According to r2SCAN on HSE06 geometries, iron incorporated on the lanthanum sublattice (Fe$_{La}$) in hexagonal lanthanum oxide (charge +3, spin 2, about C1 symmetry, nucleus: O with 1 Fe at 1.71 Å and 3 La at 2.47 to 2.50 Å, 1.71 Å from the atom with the most spin) (remark: this charge is never the stable one; a lower, rearranged state exists) has a C$_{Q}$(¹⁷O) of -7.99 MHz and a spin-up minus spin-down electron count in the atom's Voronoi cell of 0.079 electrons.

At the RPBE ΔSCF on r2SCAN+rVV10 geometries level, an I atom (no bond to the surface; accepting 3 H bonds from N; one of 2 alike) of reacted SiH2I2 (split into SiH2 (on N) and 2 × I (with no bond to the surface)) on TiN(111), with a full layer of NH in the places of the next N (coverage 1.08 per nm²) (remark: its lab check passed, but had no case like this; an idealized termination; other products may be lower; a charge-transfer final state, so the main line may lie higher) shows an E$_{B}$(I 3d5/2) (E$_{F}$ = 0, calibrated to one experimental line) of 617.83 eV.

According to HSE06 ΔSCF on r2SCAN+rVV10 geometries, an F atom (in F5W; bonded to W, and to In of the surface; one of 2 alike) of the adsorbed product of the step O-H* + WF6 → O-WF5* + HF on surface-hydroxylated bixbyite-structured In$_{2}$O$_{3}$(111) bearing 3.4 bridge-bonded OH per nm² (surface coverage 0.56 nm⁻²) (remark: its lab check passed, but had no case like this; the product may have lower forms) has an E$_{B}$(F 1s) (adsorbate-free surface E$_{vac}$ = 0, calibrated to one experimental line) of 690.42 eV.

At the GGA-PBEsol level, cobalt (space group P6$_{3}$/mmc, #194) (isotropic in-plane tensile strain, (10$\bar{1}$0) orientation, out-of-plane lattice spacing optimized) shows a M per 2-atom cell at ε$_{biax}$ = 0% of 3.14 μ_B, a M per 2-atom cell at ε$_{biax}$ = 0.8% of 3.16 μ_B, a M per 2-atom cell at ε$_{biax}$ = 2% of 3.19 μ_B, a M per 2-atom cell at ε$_{biax}$ = 4% of 3.25 μ_B and a M per 2-atom cell at ε$_{biax}$ = 6% of 3.31 μ_B.

According to RPBE//rev-vdW-DF2, the reaction SiCl2CH3* → SiClCH3* + Cl* on Co/Si-terminated CoSi2(110) (remark: not checked against measurements) has an energy of reaction with all species adsorbed separately of 0.03 eV.

According to r2SCAN+rVV10, the band of the antisymmetric C-H stretch of CH3 bonded to N (mixed with the symmetric C-H stretch of CH3 bonded to N; the 3rd highest in wavenumber of 3 such; one mode per cell) at the reacting site after the step Hf(NMe2)4 → Hf(NMe2)3* + NMe2* on bare GaN(10$\bar{1}$0) surface with no adsorbates (1.0 nm² supercell) (remark: not checked against measurements; the product may have lower forms) has an IR band intensity per simulation cell (electric field along the surface normal) of 0.1 km/mol.

At the r2SCAN ΔSCF on r2SCAN+rVV10 geometries level, a Si atom (bonded to 2 Cl, and to O of the surface) of intact adsorbed SiCl2 on (2×1)-reconstructed Si(100) surface with one Si–OH and one Si–H per dimer, all Si–OH on the same side of the row (surface coverage 0.85 nm⁻²) (remark: not checked against measurements; the surface is metastable, as it has a lower form; at best metastable, as a reacted form is lower) shows a Si 2p3/2 binding energy shift relative to Si bonded to 2 Cl in gas-phase SiCl$_{2}$ of -2.95 eV, a Si 2p3/2 CLS in the initial-state approximation, relative to Si bonded to 2 Cl in an isolated SiCl$_{2}$ molecule of -1.13 eV and a final-state component ΔE$_{final}$ of the Si 2p3/2 shift from Si bonded to 2 Cl in SiCl$_{2}$ gas of -1.82 eV.

At the transition-state theory on r2SCAN+rVV10 level, the etch step (*O)SiF3 + H2O(g) → *OH + SiF3(OH)(g) (H2O breaking the last Si-O back bond; once the site has reacted with 2 HF) on (10$\bar{1}$0) face of α-quartz SiO$_{2}$ carrying 7.6 vicinal silanol groups per nm² (1.31 nm² supercell) (remark: this method missed its lab check on barriers) shows a log₁₀ of the barrier-crossing rate (s⁻¹ per free site) from the gas phase at 250 °C and 1 Torr of -3.6, a log₁₀ of the barrier-crossing rate (s⁻¹ per free site) from the gas phase at 600 °C and 1 Torr of -1.6, a log10 of the elementary-step rate constant in s⁻¹ from the adsorbed state at T = 25 °C of -8.0, a log10 of the elementary-step rate constant in s⁻¹ from the adsorbed state at T = 250 °C of 0.5 and a log10 of the elementary-step rate constant in s⁻¹ from the adsorbed state at T = 600 °C of 4.9.

According to HSE06 on r2SCAN geometries, a Zn atom (bonded to 4 O; 2.81 Å from the defect) at an O vacancy with one H 2.6 Å away (charge -1; as H on metal; the missing O was bonded to 1 Ga and 3 Zn; the metals nearest to the vacant site are Ga at 1.5 Å, Zn at 1.7 Å, Zn at 1.8 Å, Zn at 3.0 Å and Ga at 3.3 Å) in amorphous In-Ga-Zn oxide (In:Ga:Zn = 1:3:2) (remark: such values missed their lab check; a learned potential made the glass; metals trap two of the electrons, and in HSE06 such forms are almost never as stable as charge +1) has a QCC C_Q for Zn-67 of 40.3 MHz.

According to transition-state theory on r2SCAN+rVV10, one H2O molecule in Nb$_{2}$O$_{5}$ with an amorphous structure (at one supercell's bottleneck, with a closest H–O contact of 1.69 Å and its centre 1.93 Å from the nearest atom of the empty host) (remark: not checked against measurements; a learned potential made the glass; for the intact gas, which may also react with the glass; uncertain by an order of magnitude or more; a real film may be far more permeable) has a log10 of that cell's dilute-gas permeability in mol/(m s Pa) at 200 °C of -17.5 and a log10 of that cell's dilute-gas permeability in mol/(m s Pa) at 400 °C of -17.0.

According to r²SCAN, tungsten incorporated on the hafnium sublattice complexed with yttrium incorporated on the zirconium sublattice (W$_{Hf}$–Y$_{Zr}$) in ordered Hf$_{0.5}$Zr$_{0.5}$O$_{2}$ (space group Pc, #7) (polar o-phase, (001) planes stacked Hf/Zr/Hf/Zr, q = +1) (remark: such values missed their lab check) has an initial-state O 1s core-level shift ΔE$_{B}$ with respect to the perfect crystal for the atom at 0.9 Å from the defect centre of 0.78 eV, an oxygen 1s initial-state core-level shift (CLS) in binding energy with respect to the pristine crystal, for the one atom with the lower value among 2 inequivalent types 2.1 Å from the center of the defect of -0.09 eV, an O 1s BE(defective) − BE(pristine), initial state only, single atom, higher-valued of 2 kinds of site at 2.1 Å from the defect centre of 1.53 eV, an initial-state O 1s core-level shift ΔE$_{B}$ with respect to the perfect crystal for the atom at 2.6 Å from the defect centre of 0.77 eV, an initial-state O 1s core-level shift ΔE$_{B}$ with respect to the perfect crystal for the atom at 2.7 Å from the defect centre of 0.73 eV and an initial-state O 1s core-level shift ΔE$_{B}$ with respect to the perfect crystal for the atom at 2.8 Å from the defect centre of -0.03 eV.

At the HSE level, near-interface V_Ga, fully strained (pseudomorphic) Al$_{0.5}$Ga$_{0.5}$N on GaN(0001) (3.5 Å inside Al$_{0.5}$Ga$_{0.5}$N, measured from interface 2 with the N-polar (000$\bar{1}$) face of GaN, bonded to 4 N) (remark: one site in one model; this method missed its lab check) shows a Fermi contact coupling of 14N at the atom carrying the most spin, charge state -1 of 15.7 MHz.

According to rev-vdW-DF2, the reaction Pt(CH3)3(Cp)* → Pt(CH3)3* + (Cp)* on Si-terminated PtSi(011) (axes b < a < c) precovered with 5.7 I per nm² (1.58 nm² surface supercell) (remark: the surface itself rearranges; the layer rearranges into a higher form than its reference, and a lower one may exist) has a d(Pt–C) at the transition state for the bond being cleaved of 3.94 Å, a rigid-slab imaginary frequency at the first-order saddle point, given as a positive number of 35 1/cm, a Bader charge on the adsorbate in the transition state (net) of -0.30 e and a zero-point energy correction to the forward activation energy of -0.01 eV.

According to r2SCAN+rVV10, an O atom (in C5H7O2; bonded to C, and to 2 Zn of the surface) of reacted acetylacetone (enol) (split into C5H7O2 (on Zn) and H (on O)) on wurtzite ZnO(10$\bar{1}$0) face after fluorination to 11.9 F atoms per nm² (surface coverage 0.75 nm⁻²) (remark: the surface is metastable, as it has a lower form; other products may be lower) has an O-C bond distance of 1.29 Å, a length of the shortest bond from oxygen to surface zinc of 2.08 Å, a maximum bond length r$_{max}$(O–Zn_surf) of 2.13 Å and a vertical distance above the highest heavy atom of the adsorbate-free surface of -0.7 Å.

At the r²SCAN level, 3C-SiC (F-43m) with Se on 1.56% of the C sites (7.6×10²⁰ cm⁻³) (periodic array of neutral dopants, at the undoped r2SCAN lattice, no spin-orbit coupling) (remark: not checked against measurements) shows an E$_{V}$(doped) − E$_{V}$(undoped) with the host cores aligned of -0.039 eV, a band-unfolding weight of the VBM state of 98 %, a Se character at the top of the valence band of 0.9 %, an energy shift of the bottom of the conduction band on doping, with the cores of the host atoms lined up of -0.119 eV, an unfolded spectral weight of the conduction band minimum of 98 % and a selenium character of the conduction band edge of 1.7 %.

At the r2SCAN-D4/SMD//B3LYP-D4 level, the aqueous reaction Si(NHSiH$_{3}$)(NH$_{2}$)$_{2}$-NHSiH$_{3}$ + H$_{2}$PO$_{4}$⁻ (Si–N scission, SiN_x cluster model) (associative pathway, 3 additional explicit waters, etchant concentration 1 mol/L) (remark: this method missed its lab check) shows a Gibbs free energy of TS3 (Si-N bond cleavage) relative to the separated reactants at 25 °C of 1.4 kJ mol⁻¹ and a G(product complex) − G(separated reactants) at 25 °C of -32.1 kJ mol⁻¹.